First-principles data

[r2SCAN with a full core hole] melt-quenched amorphous InGaZnO4 (quench rate 270 K/ps), O atom (neighbours In at 2.06 Å (which has 5 O), In at 2.06 Å (5 O), In at 2.10 Å (5 O); 3.3 Å from the defect) at an O vacancy (charge 0; the missing O was bonded to 2 In and 1 Ga; nearest metals Ga at 1.6 Å, In at 1.7 Å, In at 2.5 Å, In at 3.5 Å and In at 3.5 Å), spectral broadening 1 eV, measured ZnO peak used as the energy calibration standard (remark: such values missed their lab check; a learned potential made the glass): O K-edge absorption onset at a cross section of 0.25 Mb = 531.26 eV, normalized first moment of the O K-edge XAS spectrum over 528–548 eV = 538.66 eV, O K-edge NEXAFS peak position (1st of 3) = 532.5 eV, hν at the 2nd of 3 O K-edge absorption maxima = 536.5 eV, photon energy at the 3rd of 3 O K-edge absorption maxima = 544.6 eV
[LAK with a full core hole on r2SCAN geometries] amorphous indium zinc oxide with an atomic In:Zn ratio of 1:3, O atom (neighbours Zn at 1.89 Å (which has 4 O), Zn at 1.98 Å (5 O), In at 2.13 Å (6 O), In at 2.22 Å (4 O); 3.19 Å from the defect) at an O vacancy (charge 0; the missing O was bonded to 2 In and 2 Zn; nearest metals Zn at 1.5 Å, In at 1.9 Å, In at 2.4 Å, Zn at 2.6 Å and Zn at 3.0 Å), spectral broadening 1 eV, measured ZnO peak used as the energy calibration standard (remark: such values missed their lab check; a learned potential made the glass; it may ionize in a larger cell; includes a lasting rearrangement of the glass): O K-edge absorption onset at a cross section of 0.25 Mb = 531.60 eV, normalized first moment of the O K-edge XAS spectrum over 528–548 eV = 538.65 eV, O K-edge NEXAFS peak position (1st of 2) = 537.8 eV, hν at the 2nd of 2 O K-edge absorption maxima = 545.7 eV
[LAK with a full core hole on r2SCAN geometries] amorphous InGaZnO_x (In/Ga/Zn molar ratio 2/1/1), O atom (of those within 4 Å) whose 1s level changes most at an O vacancy (charge +2) (remark: such values missed their lab check; a learned potential made the glass; some sites aren't minima in HSE06; some sites include a lasting rearrangement of the glass): average oxygen K-edge X-ray absorption threshold of 16 sites, taken where the cross section reaches 0.25 Mb with 1 eV broadening and calibration against the measured peak of ZnO = 531.50 eV, O K-edge XANES onset energy (minimum across 16 sites, 0.25 Mb cross-section criterion, 1 eV broadening, energy scale aligned with the measured ZnO peak) = 530.07 eV, O K-edge XANES onset energy (maximum across 16 sites, 0.25 Mb cross-section criterion, 1 eV broadening, energy scale aligned with the measured ZnO peak) = 532.70 eV, site-to-site variation in the oxygen K-edge onset (1σ, 16 sites) = 0.57 eV, E_centroid (O K-edge XAS, 528–548 eV, 1 eV broadening, calibrated to expt. ZnO peak, avg. of 16 sites) = 538.47 eV, O K-edge XANES centroid energy (min. of 16 sites, range 528–548 eV, broadening 1 eV, calibrated to the expt. ZnO peak) = 537.90 eV
[LAK with a full core hole on r2SCAN geometries] amorphous indium gallium oxide with an atomic In:Ga ratio of 1:1, O atom (neighbours Ga at 1.91 Å (which has 5 O), In at 2.09 Å (4 O), In at 2.13 Å (5 O); 3.06 Å from the defect) at an O vacancy (charge 0; the missing O was bonded to 2 In and 1 Ga; nearest metals In at 1.8 Å, In at 2.3 Å, Ga at 3.0 Å, Ga at 3.1 Å and Ga at 3.3 Å), spectral broadening 1 eV, measured ZnO peak used as the energy calibration standard (remark: such values missed their lab check; a learned potential made the glass): O K-edge absorption onset at a cross section of 0.25 Mb = 531.08 eV, normalized first moment of the O K-edge XAS spectrum over 528–548 eV = 538.58 eV, O K-edge NEXAFS peak position (1st of 4) = 532.0 eV, hν at the 2nd of 4 O K-edge absorption maxima = 534.7 eV, photon energy at the 3rd of 4 O K-edge absorption maxima = 537.0 eV, energy position of peak 4 of 4 in the O K-edge X-ray absorption near-edge structure = 540.1 eV
[LAK with a full core hole on r2SCAN geometries] amorphous InGaZnO_x (In/Ga/Zn molar ratio 1/3/2), mean spectrum of 8 random O atoms, quenched, defect-free, sample ID 1, 1 eV broadening applied, energy calibrant: measured ZnO peak (remark: such values missed their lab check; a learned potential made the glass): O K-edge absorption onset at a cross section of 0.25 Mb = 532.12 eV, normalized first moment of the O K-edge XAS spectrum over 528–548 eV = 538.74 eV, O K-edge NEXAFS peak position (1st of 2) = 534.9 eV, hν at the 2nd of 2 O K-edge absorption maxima = 539.9 eV
[r2SCAN with half a core hole] amorphous InGaZnO_x (In/Ga/Zn molar ratio 4/2/3), O atom (neighbours Zn at 1.95 Å (which has 4 O), Zn at 1.97 Å (5 O), In at 2.29 Å (6 O), In at 2.52 Å (5 O)), quenched, defect-free, sample ID 4, 1 eV broadening applied, energy calibrant: measured ZnO peak (remark: such values missed their lab check; a learned potential made the glass): O K-edge absorption onset at a cross section of 0.25 Mb = 531.11 eV, normalized first moment of the O K-edge XAS spectrum over 528–548 eV = 538.26 eV, O K-edge NEXAFS peak position (1st of 2) = 533.5 eV, hν at the 2nd of 2 O K-edge absorption maxima = 536.5 eV
[r2SCAN with half a core hole] amorphous In-Ga-Zn oxide (In:Ga:Zn = 10:1:1), O atom (neighbours Ga at 2.05 Å (which has 6 O), In at 2.13 Å (6 O), In at 2.15 Å (5 O), In at 2.19 Å (6 O)), defect-free, quenched sample 3, 1 eV broadening, energy scale calibrated to ZnO's measured peak (remark: such values missed their lab check; a learned potential made the glass): O K-edge absorption onset at a cross section of 0.25 Mb = 531.83 eV, normalized first moment of the O K-edge XAS spectrum over 528–548 eV = 538.72 eV, O K-edge NEXAFS peak position (1st of 3) = 533.6 eV, hν at the 2nd of 3 O K-edge absorption maxima = 535.6 eV, photon energy at the 3rd of 3 O K-edge absorption maxima = 540.6 eV
[r2SCAN with a full core hole] amorphous InGaZnO_x (In/Ga/Zn molar ratio 5/1/3), O atom (neighbours In at 2.10 Å (which has 5 O), In at 2.11 Å (6 O), In at 2.15 Å (6 O)), quenched, defect-free, sample ID 1, 1 eV broadening applied, energy calibrant: measured ZnO peak (remark: such values missed their lab check; a learned potential made the glass): O K-edge absorption onset at a cross section of 0.25 Mb = 531.22 eV, normalized first moment of the O K-edge XAS spectrum over 528–548 eV = 538.20 eV, O K-edge NEXAFS peak position (1st of 4) = 532.8 eV, hν at the 2nd of 4 O K-edge absorption maxima = 534.5 eV, photon energy at the 3rd of 4 O K-edge absorption maxima = 537.4 eV, energy position of peak 4 of 4 in the O K-edge X-ray absorption near-edge structure = 544.6 eV
[r2SCAN with half a core hole] amorphous InGaZnO_x (In/Ga/Zn molar ratio 2/1/2), O atom (neighbours Ga at 1.93 Å (which has 4 O), Zn at 1.98 Å (4 O), Zn at 1.99 Å (5 O), In at 2.17 Å (6 O); 2.52 Å from the defect) at an O vacancy (charge 0; the missing O was bonded to 1 In, 1 Ga and 2 Zn; nearest metals Zn at 1.5 Å, Ga at 1.7 Å, In at 1.9 Å, Zn at 2.6 Å and Zn at 3.6 Å), spectral broadening 1 eV, measured ZnO peak used as the energy calibration standard (remark: such values missed their lab check; a learned potential made the glass): O K-edge absorption onset at a cross section of 0.25 Mb = 531.78 eV, normalized first moment of the O K-edge XAS spectrum over 528–548 eV = 539.08 eV, O K-edge NEXAFS peak position (1st of 3) = 535.4 eV, hν at the 2nd of 3 O K-edge absorption maxima = 538.2 eV, photon energy at the 3rd of 3 O K-edge absorption maxima = 542.3 eV
[r2SCAN with a full core hole] amorphous indium gallium oxide with an atomic In:Ga ratio of 3:1, O atom (neighbours Ga at 1.89 Å (which has 4 O), In at 2.29 Å (5 O), In at 2.34 Å (5 O), In at 2.36 Å (6 O)), quenched, defect-free, sample ID 2, 1 eV broadening applied, energy calibrant: measured ZnO peak (remark: such values missed their lab check; a learned potential made the glass): O K-edge absorption onset at a cross section of 0.25 Mb = 531.77 eV, normalized first moment of the O K-edge XAS spectrum over 528–548 eV = 538.05 eV, O K-edge NEXAFS peak position (1st of 2) = 533.4 eV, hν at the 2nd of 2 O K-edge absorption maxima = 537.4 eV
[r2SCAN with half a core hole] amorphous In-Ga-Zn oxide (In:Ga:Zn = 3:1:1), O atom (neighbours In at 2.05 Å (which has 6 O), In at 2.07 Å (5 O), In at 2.09 Å (6 O)), defect-free, quenched sample 2, 1 eV broadening, energy scale calibrated to ZnO's measured peak (remark: such values missed their lab check; a learned potential made the glass): O K-edge absorption onset at a cross section of 0.25 Mb = 531.27 eV, normalized first moment of the O K-edge XAS spectrum over 528–548 eV = 538.75 eV, O K-edge NEXAFS peak position (1st of 4) = 533.0 eV, hν at the 2nd of 4 O K-edge absorption maxima = 535.3 eV, photon energy at the 3rd of 4 O K-edge absorption maxima = 538.0 eV, energy position of peak 4 of 4 in the O K-edge X-ray absorption near-edge structure = 547.2 eV
[r2SCAN with half a core hole] amorphous In-Ga-Zn oxide (In:Ga:Zn = 1:3:6), O atom (neighbours Ga at 1.86 Å (which has 4 O), Ga at 1.86 Å (4 O), Zn at 2.06 Å (4 O); 2.3 Å from the defect) at an O vacancy (charge +2; the missing O was bonded to 1 In, 1 Ga and 1 Zn; nearest metals Ga at 2.3 Å, Zn at 2.4 Å, In at 2.5 Å, Ga at 2.7 Å and Zn at 3.2 Å), 1 eV broadening, energy scale calibrated to ZnO's measured peak (remark: such values missed their lab check; a learned potential made the glass): O K-edge absorption onset at a cross section of 0.25 Mb = 531.93 eV, normalized first moment of the O K-edge XAS spectrum over 528–548 eV = 539.12 eV, O K-edge NEXAFS peak position (1st of 5) = 534.8 eV, hν at the 2nd of 5 O K-edge absorption maxima = 536.5 eV, photon energy at the 3rd of 5 O K-edge absorption maxima = 538.9 eV, energy position of peak 4 of 5 in the O K-edge X-ray absorption near-edge structure = 541.7 eV